Computed values

We ran SG4 on a two-dimensional (2D) nanosheet of orthorhombic MoTaS₂Se₂ (space group Pmc2₁) (2 layers) (remark: doubtful) and found that its workfunction is 5.62 eV.
When an orthorhombic V₃SiC(110) slab (space group Cmcm) (8.6 Å film) is calculated with r2SCAN+rVV10, the workfunction is 3.83 eV.
We ran HSE06 on an orthorhombic AlCu₅Ni₆(001) slab (space group Immm) (16.0 Å film) and found that its workfunction is 4.69 eV.
When an orthorhombic Ca₂PF(100) slab (space group Pmmn) (9.6 Å film) is calculated with r2SCAN, the workfunction is 3.31 eV.
When an orthorhombic NiRh₂(010) slab (space group Pmmn) (9.2 Å film) is calculated with HSE03 (remark: doubtful), the workfunction is 4.66 eV.
We ran GAM on the (100) surface of CaPd4In2 (space group I4/mcm) (7.9 Å film) and found that its workfunction is 4.14 eV.
When a hexagonal HfPo(112̄0) slab (space group P6₃/mmc) (7.4 Å film) is calculated with r2SCAN+SOC, the workfunction is 3.63 eV.
We ran r2SCAN on a hexagonal CrMo₂WN₄(112̄0) slab (space group P6̄m2) (7.0 Å film) and found that its workfunction is 4.40 eV.
We ran PBEsol on a monoclinic Nb₅Ta₆(100) slab (space group C2/m) (11.7 Å film) and found that its workfunction is 3.64 eV.
When the (10-10) surface of Sr2Ni3 (space group P-3m1) (3.5 Å film) is calculated with r2SCAN, the workfunction is 3.13 eV.
We ran HSE12 on a monoclinic Al₂Zn₃Mg₂(110) slab (space group C2/m) (11.1 Å film) and found that its workfunction is 3.62 eV.
We ran PBEsol on a rhombohedral Bi₆AuPd(112̄0) slab (space group R3̄) (3.5 Å film) and found that its workfunction is 4.44 eV.
When a rhombohedral PtIr₃(112̄0) slab (space group R3̄m) (6.8 Å film) is calculated with HSE06, the workfunction is 4.97 eV.
We ran PBEsol on an orthorhombic In₆TiSc₅(001) slab (space group Immm) (13.3 Å film) and found that its workfunction is 3.85 eV.
We ran rev-vdW-DF2 on a rhombohedral NiIrSi₄(112̄0) slab (space group R3̄m) (7.8 Å film) and found that its workfunction is 5.16 eV.
When a hexagonal Zr₆GeBi₂(101̄0) slab (space group P6̄2m) (19.8 Å film) is calculated with r2SCAN+SOC, the workfunction is 3.72 eV.
When the (110) surface of MgTiIrAl (space group F-43m) (8.8 Å film) is calculated with HSE12, the workfunction is 3.99 eV.
We ran PBEsol on a monoclinic Sc₈C₂N₃(110) slab (space group C2/m) (11.0 Å film) and found that its workfunction is 3.05 eV.
When an orthorhombic AlInAsSb(100) slab (space group Pmmn) (22.5 Å film) is calculated with HSE06, the workfunction is 4.19 eV.
When a cubic PtRhMnMg(110) slab (space group F4̄3m) (6.5 Å film) is calculated with TASK, the workfunction is 4.07 eV.
When a monoclinic Cr₂ScTe₄(001) slab (space group C2/m) (12.2 Å film) is calculated with r2SCAN, the workfunction is 5.14 eV.
We ran HSE12s on the (11-20) surface of PdNiSn2 (space group P-3m1) (8.0 Å film) and found that its workfunction is 4.48 eV.
We ran PBEsol on a hexagonal BiGa₃(0001) slab (space group P6₃/mmc) (4.6 Å film) (remark: doubtful) and found that its workfunction is 4.38 eV.
We ran MS-B86bl on the (100) surface of MoRh4Pt4 (space group I4/mmm) (12.2 Å film) and found that its workfunction is 4.94 eV.